Pb2ZrTiO6 in R3m, Al on Ti's site by DD-RSH-CAM -> displacement of the Al atom from the lattice site (charge +1) 0.15 Å